Computed values

Within DD-PBE0, interstitial hydrogen in amorphous indium hafnium zinc oxide (In:Hf:Zn = 3:1:2) (Fermi energy at EC, chemical potential set by ½H2) (remark: a learned potential made the glass; not checked against measurements; some of its traps are shallow in r2SCAN, and may ionise in a larger cell) is found to have a site-to-site standard deviation of the formation energy in charge state -1 of 0.37 eV.
Within HISS, an O vacancy holding one H in amorphous In-Mg oxide (In:Mg = 5:1) (Fermi level at the conduction band minimum, against ½O2 and ½H2) (remark: a learned potential made the glass; not checked against measurements; only 6 of 12 sites gave a value; some of its traps are shallow in r2SCAN, and may ionise in a larger cell) is found to have a site-to-site standard deviation of the formation energy in charge state -1 of 0.88 eV.
Within hybrid DFT (HSE06), oxygen vacancy (V_O) in amorphous indium magnesium zinc oxide with In:Mg:Zn = 3:1:2 (Fermi energy at EC, chemical potential set by ½O2) (remark: a learned potential made the glass; not checked against measurements; some of its traps are shallow in r2SCAN, and may ionise in a larger cell) is found to have a site-to-site standard deviation of the formation energy in charge state 0 of 0.43 eV.
interstitial H in amorphous In-W oxide (In:W = 14:1) (Fermi level at the conduction band minimum, against ½H2) was studied in DFT (r2SCAN) (remark: a learned potential made the glass; not checked against measurements; single trapped electrons weren't searched, and may be lower in hybrids; some of its traps are shallow in r2SCAN, and may ionise in a larger cell), where its site-to-site standard deviation of the formation energy in charge state -1 equals 0.39 eV.
interstitial hydrogen in amorphous gallium tin oxide (Ga:Sn = 1:1) (Fermi energy at EC, chemical potential set by ½H2) was studied in DD-PBE0 (remark: a learned potential made the glass; not checked against measurements), where its site-to-site standard deviation of the formation energy in charge state +1 equals 0.18 eV and its intersite standard deviation of the energy of formation at charge -1 (hydride centres only at charge -1) equals 0.35 eV.
Within hybrid DFT (HSE06), H_O in a-SnZnO (Sn:Zn = 1:1) (EF at the conduction band edge, referenced to half the total energies of O2 and H2) (remark: a learned potential made the glass; not checked against measurements; some of its traps are shallow in r2SCAN, and may ionise in a larger cell) is found to have a site-to-site standard deviation of the formation energy in charge state -1 of 0.48 eV.
interstitial hydrogen in amorphous indium tin zinc oxide (In:Sn:Zn = 4:1:1) (Fermi energy at EC, chemical potential set by ½H2) was studied in HSE06 (relaxed in HSE06) (remark: a learned potential made the glass; not checked against measurements), where its site-to-site standard deviation of the formation energy in charge state +1 equals 0.25 eV and its intersite standard deviation of the energy of formation at charge -1 (hydride centres only at charge -1) equals 0.34 eV.
oxygen vacancy (V_O) in amorphous indium gallium tin oxide with In:Ga:Sn = 1:1:1 (Fermi energy at EC, chemical potential set by ½O2) was studied in HSE06 (relaxed in HSE06) (remark: a learned potential made the glass; not checked against measurements), where its site-to-site standard deviation of the formation energy in charge state +2 equals 0.72 eV.
Within DFT (r2SCAN), substitutional N on the O site in amorphous In-Ga-O (In:Ga = 1:5) (EF at the conduction band edge, referenced to half the total energies of N2 and O2) (remark: a learned potential made the glass; not checked against measurements, and a related check on crystals missed) is found to have a site-to-site standard deviation of the formation energy in charge state +1 of 0.54 eV and a site-to-site standard deviation of the formation energy in charge state -1 of 0.39 eV.
Within DFT (r2SCAN), H_O in a-InSnO (In:Sn = 5:1) (EF at the conduction band edge, referenced to half the total energies of O2 and H2) (remark: a learned potential made the glass; not checked against measurements; some of its traps are shallow in r2SCAN, and may ionise in a larger cell; at some sites another trap is over 1 eV lower) is found to have a site-to-site standard deviation of the formation energy in charge state -1 of 0.73 eV.